Calculated properties

Task: estimate the HISS result for a 2D form of monoclinic In4 S1 Se3 [Pm] (1 layer) (remark: doubtful).
Answer: ionization potential 6.88 eV

Task: estimate the r2SCAN result for a (1 0 0)-oriented surface of tetragonal Ca1 Ir1 Sn3 [I4mm] (7.1 Å film) (remark: doubtful: the cells may differ in a second way, such as a distortion that only some of them made, so their differences needn't come from the stated change).
Answer: work function 4.12 eV

Task: estimate the r2SCAN result for monoclinic Ca5 La1 N4 [C2/m].
Answer: formation energy -0.98 eV per atom

Q: What does r2SCAN give for tetragonal La4 P1 S1 Se2 [I4/mmm]?
A: The density is 5.844 g/cm³, the mean distance to the nearest neighbour is 3.001 Å, the lattice constant a is 6.041 Å, the lattice constant c is 12.09 Å, the mean distance from Se to its 6 nearest neighbours is 3.022 Å and the mean distance from S to its 6 nearest neighbours is 3.040 Å.